Calculated properties

r²SCAN+rVV10 predicts that an anatase TiO$_2$/ZrO$_2$ (001) superlattice (layers alternately 2 and 1 cation planes thick, unstressed cell, SG C2/c) (remark: not checked against measurements) has a Zr effective coordination number of 5.7, a maximum displacement of zirconium atoms from their ideal sites of 0.01 Å and a maximum displacement of oxygen atoms from their ideal sites of 0.18 Å.
PBEsol + Kubo-Greenwood gives randomly distributed Si vacancies in orthorhombic ScSi [Cmcm] (defect concentration 12% on the Si sublattice, 6.2 per 100 sites overall, FM starting configuration, frozen lattice, orientationally averaged) (remark: from only two cells; relaxed without spin) a single-spin-channel residual resistivity ρ$_0$ (spin parallel to the initial magnetisation) of 240 uOhm cm and a spin-down residual resistivity (spin antiparallel to the initial moments) of 240 uOhm cm.
HSE06 predicts that La on Hf's site next to W on Hf's site in monoclinic HfO2 [P21/c] (in its lowest form at each charge) (remark: the supercell may bias an open shell's anisotropy; not checked against measurements) has a P$_{min}$ (q = -1, E$_F$ at VBM), lowest principal value of the elastic dipole tensor P$_{ij}$ (P > 0 for expansion) of 11.9 eV, a second-largest principal value of the elastic dipole tensor P$_{ij}$ at q = -1 with the Fermi level at the valence band edge (positive sign for expansion) of 14.2 eV and a largest elastic dipole eigenvalue at charge -1, Fermi energy at the valence-band maximum (positive if the lattice expands) of 21.5 eV.
PBE0-D3(BJ)//ωB97X-D3(BJ) predicts that the gas-phase dissociative electron attachment e⁻ + MnCp(CO)2(PF3) → MnCp(CO)(PF3)⁻ + CO (remark: not checked against measurements; the double hybrid and the other functionals disagree) has a 0 K thermochemical limit for the reaction of 0.61 eV.
r²SCAN+rVV10 gives the band of the C-C stretch of CH bonded to two C and Ru (mixed with the bend of CH bonded to two C and Ru; C-C stretch of CH2 bonded to two C; the 3rd highest in wavenumber of 4 such; one mode per cell) at the reacting site after the step Ru(EtCp)2 → C14H17Ru* + H* (Ru(EtCp)2 dissociates at a C-H bond of an ethyl's CH3) on Ir(111) + 1/4 ML O (fcc hollows, 2×2) (simulation cell of 1.0 nm²) (remark: the product may have lower forms) a mean bond distance of the stretching bonds of 1.429 Å, a longitudinal Cartesian force constant between the bonded atoms of 27.8 eV/Å² and a weight of the assigned motion in the band of 35 %.
RPBE on rescaled r²SCAN geometries gives C at a vacancy trap on the P sublattice of hexagonal MoP [P-6m2] (C neighboring 6 Mo, incl. P vacancy formation, μ_C from CH$_4$ with H$_2$ as product, μ_P from pure P) (remark: not checked against measurements) a solution energy E$_{sol}$ excluding zero-point energy of 3.58 eV and a heat of solution with the ZPE correction calculated in r2SCAN of 3.00 eV.
B2GP-PLYP-D3(BJ)//ωB97X-D3(BJ) gives the gas-phase dissociation SeMe(NHtBu) → SeMe + NHtBu (remark: not checked against measurements) a bond dissociation energy at 0 K of 2.27 eV.
BEEF-vdW on rev-vdW-DF2 geometries predicts that an ordered monolayer of the phosphonic acid C6H7O3P (R-PO(OH)2 → RPO3H* + ½ H2, R = phenyl) on bare Pt(111) (3.75 molecules per nm², 1 per cell) (remark: this kind of calculation missed its lab check; such changes were mostly too negative) has a coating-induced work function change of -1.76 eV.